Crystal & Space group & System & lab value & Functional & Remark & Result \\
\hline
InTe & Fm$\bar{3}$m & - & - & LDA & - & density of states within about 0.2 eV of the Fermi level 0.438 states/eV per atom \\
TiCu & - & (11-20) film, about 8 Å thick, with W for the outermost Ti & - & PBEsol & - & work function 4.36 eV \\
WGeSi & I4mm & substitutional Al impurity at the Ge site, on 1 of 9 sublattice sites & - & MACE-MPA-0 (machine-learned potential) & - & substitution energy -0.58 eV \\
Mg$_3$SSe$_2$ & P$\bar{3}$m1 & (10$\bar{1}$0) slab, film thickness 9.8 Å & - & r2SCAN & - & ionization energy 4.52 eV \\
TiSi$_2$ & - & (001)-oriented slab, approx. thickness 8 Å, Zr instead of the outermost Ti & - & PBEsol & - & density of states within about 0.2 eV of the Fermi level 0.571 states/eV per atom \\
cubic GaN & - & - & band gap = 3.23 eV (zincblende, 298 K) & PBE & - & calculated band gap 1.85 eV \\
B3 BeS & - & (110) slab, film thickness 20.7 Å & - & r2SCAN & - & ionization energy 6.72 eV \\
HfSi$_2$N$_4$ & P2$_1$/m & - & - & PET-MAD-S 1.6+D3(BJ) (machine-learned potential) & - & volume 12.2 Å³/atom \\
SrCaTiSnO6 & I-4 & - & - & PBEsol & - & formation energy -2.76 eV/atom \\
wurtzite ZnTe & P6$_3$mc & substitutional Ga impurity at the Zn site, 25% Ga doping, +1% biaxial strain in the (0001) plane & - & PBE & - & lattice constant a 4.403 Å; lattice constant c 7.322 Å; mean distance from the doped site to its 4 nearest neighbours 2.791 Å; change in volume per atom 2.995 % \\
WMoN$_2$ & Pmm2 & substitutional Sb impurity at the W site, with 25% antimony & - & TPSS & - & density of states within about 0.4 eV of the Fermi level 0.457 states/eV per atom \\
HfGe2 & Cmcm & - & - & PET-OMat-S (machine-learned potential) & - & formation energy -0.48 eV/atom \\
Al$_7$P$_4$As$_3$ & R3m & substitutional Sn impurity at the P site (site 1 of 4), with 8.33% tin & - & PBE & doubtful: the moment doesn't fit the electron count, so bands are partly filled on this k-mesh & net spin moment of the cell 0.556 μB; largest spin moment on one atom 0.103 μB \\
Fe$_3$CoPtNi & P3m1 & - & - & PET-OMat-S (machine-learned potential) & - & formation energy -0.06 eV/atom \\
Al$_4$TeSeSO & - & two-dimensional (2D) nanosheet & - & r2SCAN & - & highest zone-centre vibration of the computed cell 585.7 cm⁻¹; energy of mixing from Al4TeSeS2 and Al4TeSeO2 as such sheets 29.79 meV/atom \\
Sn2GeSi5 & P-42m & In substituting for Ge, 1 in 4 & - & WC & - & calculated widest gap near the Fermi level 0.290 eV; calculated gap between filled and empty levels 0.000 eV \\
HfPtSe$_3$Te & Pm & - & - & r2SCAN+rVV10 & - & formation energy -0.84 eV/atom \\
GeSnSiN$_4$ & Cm & - & - & PET-OMat-S (machine-learned potential) & - & shear modulus (Hill average) 135.3 GPa; Young's modulus (Hill average) 330.5 GPa; highest zone-centre vibration of the computed cell 857.0 cm⁻¹; energy of mixing from GeSi2N4 and GeSn2N4 in the R3m structure 60.66 meV/atom \\
monoclinic Li$_2$MnO$_3$ & - & neutral Li vacancy (site 2 of 3), 36-atom supercell, elemental reference states & - & r2SCAN & doubtful: it includes the strain energy of another functional's geometry & formation energy 4.96 eV \\
Sr$_2$HfTiO$_6$ & I4/m & - & - & PBE & - & formation energy -3.29 eV/atom \\
GaAlO$_3$ & - & (100)-oriented slab, ~12 Å thick, indexed on the ordered crystal's axes, outermost Al replaced by In & - & PBEsol & - & ionization energy 6.64 eV \\
ZrSn$_3$S$_8$ & P2/m & two-dimensional (2D) nanosheet, 1-layer-thick film & - & r2SCAN+rVV10 & - & calculated smallest direct gap 1.569 eV \\
In2AlGaO6 & Cm & neutral O vacancy (site 4 of 6), 30-atom cell & - & HSE06@PBE & - & calculated widest gap near the Fermi level 2.968 eV; calculated gap between filled and empty levels 2.968 eV \\
W$_3$MoS$_8$ & P$\bar{6}$m2 & neutral W vacancy (site 2 of 2), cell size N$_{atoms}$ = 36 & - & rVV10 & - & mean outward shift of the defect site's first shell of neighbours -0.001 Å; largest shift of a host atom 0.334 Å \\
WMoS$_4$ & - & two-dimensional (2D) nanosheet & - & optB88-vdW & - & electron affinity 5.94 eV \\
rock-salt NaCl & Fm-3m & - & band gap = 8.5 eV (NaCl type) & HSE06@PBE & - & calculated band gap 6.49 eV \\
fluorite-type Al$_2$Cu & - & substitutional Sn impurity at the Al site, on 1 of 16 sublattice sites & - & r2SCAN & - & density of states within about 0.4 eV of the Fermi level 0.258 states/eV per atom \\
Se & Pm$\bar{3}$m & - & Se (amorphous): longitudinal speed of sound = 1.84 km/s (290 K), transverse speed of sound = 0.96 km/s (290 K); Se (hexagonal, P3121): Debye temperature = 151.7 K (calorimetric) & PET-OMat-S (machine-learned potential) & - & longitudinal speed of sound in a polycrystal 3.280 km/s; transverse speed of sound in a polycrystal 0.850 km/s; elastic Debye temperature 101.9 K \\
YScO$_3$ & P2$_1$/m & (010) slab, film thickness 5.6 Å & - & WC & - & surface energy 1.47 J/m2 \\
Sn3MgO4 & Amm2 & sheet, 2 layers & - & PBE+D3(BJ) & - & cleavage energy 0.48 J/m2 \\
rock-salt AlN & - & (110) slab, film thickness 8.6 Å & - & PBEsol & - & mean distance to the nearest neighbour 1.944 Å; distance between the film's outermost nuclei 7.078 Å; shortest distance between two atoms 1.923 Å \\
LiIr$_3$ & Imm2 & (100) slab, film thickness 8.0 Å & - & PET-OMat-S (machine-learned potential) & - & surface energy 2.47 J/m2 \\